Computed values

| Formula | Symmetry | Theory | Result |
|---|---|---|---|
| Ba2AgZn4Ge3 | P-4m2 | r2SCAN | plasma energy ħω_p 3.16 eV; r.m.s. Fermi speed 4.72 ×10⁵ m/s; ρ_0λ product 31.2 ×10⁻¹⁶ Ω m²; minimum plasma energy ħω_p 2.58 eV; maximum Drude plasma frequency 3.41 eV; resistivity scaling figure of merit ρλ for the best axis 27.8 ×10⁻¹⁶ Ω m² |
| Sr2PdPt4Sn3 | P-4m2 | r2SCAN | Fermi-level DOS projected onto Sr 4d orbitals (per eV per Sr atom) 0.33; Fermi-level DOS projected onto Pd 4d orbitals (per eV per Pd atom) 0.41; Fermi-level DOS projected onto Pt 5d orbitals (per eV per Pt atom) 0.41; Fermi-level DOS projected onto Sn 5s orbitals (per eV per Sn atom) 0.056; Fermi-level DOS projected onto Sn 5p orbitals (per eV per Sn atom) 0.49 |
| Ge7F16 | Cc | r2SCAN | r2SCAN band gap without spin-orbit coupling 4.99 eV |
| CsAuTe3 | C2/c | r²SCAN+rVV10 | Cs 5p orbital occupancy per atom 6.0; occupied Cs 5p band center relative to the valence band maximum -8.53 eV; Au 5d orbital occupancy per atom 9.7; occupied Au 5d band center relative to the valence band maximum -3.77 eV; Te 5s orbital occupancy per atom 1.9; occupied Te 5s band center relative to the valence band maximum -10.97 eV |
| Y2IrPtSi4 | Amm2 | r2SCAN | color coordinate L* 76; redness (a*) -2; CIELAB yellow-blue coordinate b* 6; CIELAB chroma C* 7 |
| BaZnVF7 | P2_1/c | r²SCAN+U | dE_g/dP -2.7 meV/GPa; theoretical volumetric deformation potential of the energy gap 0.18 eV; theoretical direct-gap volume deformation potential a_V 0.16 eV; relative change in magnetic moment per unit volumetric strain, (dM/M)/(dV/V) 0.01; hydrostatic bulk modulus 65.9 GPa |
| C16H13N3O6S | P-1 | r²SCAN+rVV10 | convex hull distance ΔE_hull 308 meV per atom; cohesive energy 5.06 eV/atom; ρ_calc 1.63 g/cm³ |
| distrontium germanide | Fm-3m | r2SCAN | electron effective mass 0.67 mₑ |
| Sr3Zn4Sn4 | Immm | r2SCAN | Zn 3d orbital occupancy per atom 10; centre of gravity of the occupied Zn 3d states with respect to the Fermi energy -7.47 eV; Sn 5s orbital occupancy per atom 1.7; centre of gravity of the occupied Sn 5s states with respect to the Fermi energy -7.18 eV; Sn 5p orbital occupancy per atom 3.7; centre of gravity of the occupied Sn 5p states with respect to the Fermi energy -2.26 eV |
| ω-FeCu2Al7 | - | r2SCAN | absorption cross section per particle volume (C_abs/V) for a small sphere immersed in water, 400 to 700 nm 8.2 μm²/μm³; absorption cross section per particle volume (C_abs/V) for a small sphere immersed in water, 700 to 1350 nm 3.8 μm²/μm³ |
| La8CoRu2 | C2/m | r2SCAN | plasma energy ħω_p 2.00 eV; r.m.s. Fermi speed 2.25 ×10⁵ m/s; ρ_0λ product 29.9 ×10⁻¹⁶ Ω m²; minimum plasma energy ħω_p 1.65 eV; maximum Drude plasma frequency 2.33 eV; resistivity scaling figure of merit ρλ for the best axis 23.0 ×10⁻¹⁶ Ω m² |
| CaFeO2 | P-42_1m | HSE06 | size of the largest magnetic moment inside any iron atomic sphere 3.37 μB |
| C12H16N4NiO4S | C2/c | r²SCAN+rVV10 | distance between the nearest nitrogen and hydrogen atoms 1.02 angstrom; distance between the nearest hydrogen and carbon atoms 1.08 angstrom; NN C–C separation 1.39 angstrom; distance between the nearest oxygen and sulfur atoms 1.48 angstrom; distance between the nearest nitrogen and nickel atoms 2.08 angstrom |
| CsHg2MnCl8 | P-1 | r²SCAN+U+rVV10 | magnetic moment per atom 0.00 μ_B/atom |
| Y2Pt4CuSb3 | P-4m2 | r2SCAN | average QTAIM atomic volume of Y 16.8 Å^3; average QTAIM atomic volume of Pt 24.1 Å^3; average QTAIM atomic volume of Cu 14.2 Å^3; average QTAIM atomic volume of Sb 20.9 Å^3 |
| Ba6IrPd2 | Pnnm | r2SCAN | theoretical E_gap 0.00 eV |